pristine (10-10)-oriented slab of wurtzite-phase ZnO, surface Zn atom (bonded to 2 O, and to 2 F of the adsorbate; level with the adsorbate-free surface's top heavy atom) beside the adsorbed product of the step WF5* → WF4* + F* (earlier: WF6 dissociates at its bond to F), areal coverage of 0.75 per square nanometer; r2SCAN ΔSCF on r2SCAN+rVV10 geometries (remark: its lab check passed, but had no case like this; its calibration, in a metal, may not carry over; the product may have lower forms); core-level Zn 2p3/2 binding energy (from the vacuum level of the adsorbate-free surface, calibrated to one measured line): 1026.98 eV
Ge(100)-(2×1) slab with one OH at the same end of every dimer in a row and one H at the opposite end, Zn atom (in C2H5Zn; bonded to C, and to 2 O of the surface) of reacted ZnEt2 (split into C2H6OZn (with OH from the slab, on O) and C2H5 (on Ge)), areal coverage of 0.78 per square nanometer; r2SCAN ΔSCF on r2SCAN+rVV10 geometries (remark: its lab check passed, but had no case like this; its calibration, in a metal, may not carry over; other products may be lower); core-level Zn 2p3/2 binding energy (from the vacuum level of the adsorbate-free surface, calibrated to one measured line): 1026.47 eV
Ni(111) (clean surface), Zn atom (in C2H5Zn; bonded to C, and to 3 Ni of the surface) of the adsorbed product of the step ZnEt2 → ZnEt* + Et*, areal coverage of 1.20 per square nanometer; RPBE ΔSCF on r2SCAN+rVV10 geometries (remark: its lab check passed, but had no case like this; its calibration, in a metal, may not carry over; the product may have lower forms); core-level Zn 2p3/2 binding energy (from the Fermi level, calibrated to one measured line): 1020.99 eV
hydroxylated bixbyite In2O3(111), with 3.4 bridging OH per nm², Zn atom (in HOZn; bonded to O, and to 2 O of the surface) of the adsorbed product of the step O-ZnEt* + H2O → O-Zn(OH)* + C2H6 (earlier: ZnEt2 binds at O-H and loses Et as C2H6), coverage 0.56 per nm²; r2SCAN ΔSCF on r2SCAN+rVV10 geometries (remark: its lab check passed, but had no case like this; its calibration, in a metal, may not carry over; the product may have lower forms); core-level Zn 2p3/2 binding energy (from the vacuum level of the adsorbate-free surface, calibrated to one measured line): 1026.71 eV